{"compound": "baddeleyite-type HfO2", "system": "Sn(Hf), N↑ − N↓ equivalent to 1 μB at q = -1 and 0 μB at q = -2", "method": "DD-r2SCAN", "remark": "one charge is never the lowest (negative U); such barriers missed their lab check, and real ones can be far lower", "E_b,n (classical, CC diagram, q = -1 before capture) [eV]": 0.08, "Marcus barrier for electron capture in charge state -1 [eV]": 0.05}
{"compound": "monoclinic ZrO2", "space_group": "No. 14", "system": "v(Zr), N↑ − N↓ equivalent to 1 μB at q = -3 and 0 μB at q = -4", "method": "DFT (r2SCAN)", "remark": "one charge is never the lowest (negative U); the carrier changes its orbital on the way; such barriers missed their lab check, and real ones can be far lower", "E_b,n (classical, CC diagram, q = -3 before capture) [eV]": 0.41}